{"formula": "SrGeSeO6", "sg": "P312, #149", "xc": "SevenNet-l3i5 (machine-learned potential)", "elastic constant C44 [GPa]": 39.64, "Poisson's ratio (Hill average)": 0.292, "longitudinal speed of sound in a polycrystal [km/s]": 5.979, "transverse speed of sound in a polycrystal [km/s]": 3.240, "elastic Debye temperature [K]": 456.5}
{"formula": "magnesite (MgCO3)", "sg": "R-3c", "case": "at 10 GPa", "lab value": "MgCO3 (R-3c) at ambient pressure: Debye temperature 746.8 K (single crystal, 298 K, from elastic constants, Hill average from single-crystal elastic constants, ultrasonic pulse); MgCO3 (magnesite, R-3c) at ambient pressure: C44 54.8 GPa, Poisson's ratio 0.247, longitudinal speed of sound 8.2 km/s, transverse speed of sound 4.75 km/s", "xc": "PET-OMAD-S (machine-learned potential)", "elastic constant C44 [GPa]": 73.53, "Poisson's ratio (Hill average)": 0.272, "longitudinal speed of sound in a polycrystal [km/s]": 9.142, "transverse speed of sound in a polycrystal [km/s]": 5.120, "elastic Debye temperature [K]": 827.8}
{"formula": "B2Ga2Al3Sb7", "sg": "R3m, #160", "xc": "PET-OMat-S (machine-learned potential)", "elastic constant C44 [GPa]": 27.68, "Poisson's ratio (Hill average)": 0.259, "Vickers hardness (empirical estimate) [GPa]": 4.633, "longitudinal speed of sound in a polycrystal [km/s]": 4.410, "transverse speed of sound in a polycrystal [km/s]": 2.515, "elastic Debye temperature [K]": 278.2}
{"formula": "BiSO", "sg": "I4/mmm", "xc": "SevenNet-0 (machine-learned potential)", "elastic constant C44 [GPa]": 9.54, "Poisson's ratio (Hill average)": 0.390}
{"formula": "Si5C2Ge3", "sg": "R3m, #160", "xc": "MACE-MPA-0 (machine-learned potential)", "elastic constant C44 [GPa]": 38.30, "Poisson's ratio (Hill average)": 0.320, "Vickers hardness (empirical estimate) [GPa]": 4.862, "longitudinal speed of sound in a polycrystal [km/s]": 5.655, "transverse speed of sound in a polycrystal [km/s]": 2.910, "elastic Debye temperature [K]": 379.6}
{"formula": "MgZn2Ga2O6", "sg": "R3m, #160", "xc": "SevenNet-l3i5 (machine-learned potential)", "elastic constant C44 [GPa]": 46.17, "Poisson's ratio (Hill average)": 0.362, "longitudinal speed of sound in a polycrystal [km/s]": 6.402, "transverse speed of sound in a polycrystal [km/s]": 2.974, "elastic Debye temperature [K]": 441.4}
{"formula": "Cu4TiTe4", "sg": "I-42m, #121", "xc": "PET-OMAD-S (machine-learned potential)", "elastic constant C44 [GPa]": 27.37, "Poisson's ratio (Hill average)": 0.323, "longitudinal speed of sound in a polycrystal [km/s]": 3.742, "transverse speed of sound in a polycrystal [km/s]": 1.914, "elastic Debye temperature [K]": 223.9}
{"formula": "Ge3Sn3S2Se4", "sg": "P-3m1, #164", "xc": "PET-OMAD-S (machine-learned potential)", "elastic constant C44 [GPa]": 51.75, "Poisson's ratio (Hill average)": 0.285, "longitudinal speed of sound in a polycrystal [km/s]": 4.100, "transverse speed of sound in a polycrystal [km/s]": 2.247, "elastic Debye temperature [K]": 263.0}